monoclinic CaMn4O8 [C2/m, #12]; r2SCAN+U (remark: the magnetic order is undecided); maximum magnetic moment on an individual atom: 3.35 Bohr magnetons; saturation magnetisation μ_0M_s: 0.96 T; energy of the lowest non-ferromagnetic order relative to the ferromagnetic state: 0.1 meV per magnetic atom
trigonal Sn2GeBr5 [P-3m1, #164]; r2SCAN+rVV10; average volume per atom: 32.8 Å³ per atom
triclinic Sr2CrCl6 [P-1, #2]; r2SCAN+rVV10; average volume per atom: 24.9 Å³ per atom
tetragonal TmMn2Ge2 [I4/mmm, #139]; r²SCAN; average volume per atom: 17.6 Å³ per atom
cubic ZrCu4Cd [F-43m, #216]; GGA-PBE; magnetic moment: 0.00 μB/atom
orthorhombic EuMn2B6 [Immm, #71]; r²SCAN; E_f: -0.50 eV atom⁻¹
orthorhombic BaBiAuTe3 [Cmcm, #63]; r2SCAN+rVV10; compression modulus: 41 GPa
cubic Cs2KScF6 [Fm-3m, #225]; r2SCAN0; average volume per atom: 19.1 Å³ per atom